Computed values

## Ba6N3ClF2 in P-3m1
r²SCAN+rVV10 results
highest value of the Brillouin figure n⁷p²/(ρv): 803 10⁻⁹ m² s/kg
pressure coefficient of the mean refractive index: 9.82 10⁻³ per GPa
highest photoelastic stress coefficient: 36.57 per TPa
maximum acousto-optical figure of merit n⁶p²/(ρv³) for longitudinal sound waves: 24.2 10⁻¹⁵ s³/kg

## CaCl4Hg in Pc, monoclinic
r²SCAN+rVV10 results
highest value of the Brillouin figure n⁷p²/(ρv): 324 10⁻⁹ m² s/kg
pressure coefficient of the mean refractive index: 12.95 10⁻³ per GPa
highest photoelastic stress coefficient: 31.66 per TPa
maximum acousto-optical figure of merit n⁶p²/(ρv³) for longitudinal sound waves: 14.69 10⁻¹⁵ s³/kg

## ClFRb in I4/mmm, tetragonal
r²SCAN+rVV10 results
highest value of the Brillouin figure n⁷p²/(ρv): 418.5 10⁻⁹ m² s/kg
pressure coefficient of the mean refractive index: 17.70 10⁻³ per GPa
highest photoelastic stress coefficient: 33.64 per TPa
maximum acousto-optical figure of merit n⁶p²/(ρv³) for longitudinal sound waves: 16.3 10⁻¹⁵ s³/kg

## CsLaZnTe3 in Cmcm
r²SCAN+rVV10 results
highest value of the Brillouin figure n⁷p²/(ρv): 1392.2 10⁻⁹ m² s/kg
pressure coefficient of the mean refractive index: 59.44 10⁻³ per GPa
highest photoelastic stress coefficient: 23.62 per TPa
maximum acousto-optical figure of merit n⁶p²/(ρv³) for longitudinal sound waves: 212.9 10⁻¹⁵ s³/kg

## Ca2ClF2I in P4mm, tetragonal
r²SCAN+rVV10 results
highest value of the Brillouin figure n⁷p²/(ρv): 179.9 10⁻⁹ m² s/kg
pressure coefficient of the mean refractive index: 17.96 10⁻³ per GPa
highest photoelastic stress coefficient: 11.8 per TPa
maximum acousto-optical figure of merit n⁶p²/(ρv³) for longitudinal sound waves: 22.72 10⁻¹⁵ s³/kg

## CaH4Rb2 in I4/mmm, tetragonal
r²SCAN+rVV10 results
highest value of the Brillouin figure n⁷p²/(ρv): 86.0 10⁻⁹ m² s/kg
pressure coefficient of the mean refractive index: 14.29 10⁻³ per GPa
highest photoelastic stress coefficient: 4.26 per TPa
maximum acousto-optical figure of merit n⁶p²/(ρv³) for longitudinal sound waves: 2.82 10⁻¹⁵ s³/kg

## BaHNSr in R-3m, rhombohedral
r²SCAN+rVV10 results
highest value of the Brillouin figure n⁷p²/(ρv): 1164 10⁻⁹ m² s/kg
pressure coefficient of the mean refractive index: 24.97 10⁻³ per GPa
highest photoelastic stress coefficient: 39.85 per TPa
maximum acousto-optical figure of merit n⁶p²/(ρv³) for longitudinal sound waves: 45.75 10⁻¹⁵ s³/kg

## HgRh2S4 in Fd-3m
r2SCAN meta-GGA results
highest value of the Brillouin figure n⁷p²/(ρv): 11.4 10⁻⁹ m² s/kg
pressure coefficient of the mean refractive index: -12.28 10⁻³ per GPa
highest photoelastic stress coefficient: 62.41 per TPa
maximum acousto-optical figure of merit n⁶p²/(ρv³) for longitudinal sound waves: 79.55 10⁻¹⁵ s³/kg